Calculated properties

With MACE-MPA-0 (machine-learned potential), we obtain for La2ZrInO (P4/mmm) a cell volume per atom of 23.7 Å³/atom. Calculations on CsHSe (P2_1/m, No. 11) with DFT (PBEsol) yield a cell volume per atom of 32.4 Å³/atom. Calculations on SrAu2AgAl2 (C2/m) with r2SCAN meta-GGA yield a cell volume per atom of 21.2 Å³/atom. Calculations on L12 NbCo3 (Pm-3m) with WC yield a cell volume per atom of 11.6 Å³/atom. Calculations on Ti3W3Al2C4 (titanium tungsten aluminum carbide) (P3m1, No. 156) with r2SCAN meta-GGA yield a cell volume per atom of 12.2 Å³/atom. With MACE-MPA-0 (machine-learned potential), we obtain for Cs3SeO4H (P-43m, No. 215) a cell volume per atom of 26.0 Å³/atom. Calculations on CsNaZnO2 (cesium sodium zinc oxide) (C2/c, No. 15) with DFT-LDA yield a cell volume per atom of 15.8 Å³/atom. Calculations on Co2ZrSi2 (cobalt zirconium silicide) (Fmmm, No. 69) with r2SCAN meta-GGA yield a cell volume per atom of 13.3 Å³/atom. With rVV10, we obtain for BeMgSn2P4 (beryllium magnesium tin phosphide) (I-42m, No. 121) a cell volume per atom of 22.8 Å³/atom. Calculations on MoCoRh5Pb (Pmmm) with DFT (PBEsol) yield a cell volume per atom of 14.2 Å³/atom. Calculations on Sc2Cd intermetallic (P6_3/mmc, No. 194) with r2SCAN meta-GGA yield a cell volume per atom of 22.7 Å³/atom. With DFT (PBEsol), we obtain for Sr2AlTaO6 (strontium aluminum tantalum oxide) (C2/m, No. 12) a cell volume per atom of 11.8 Å³/atom.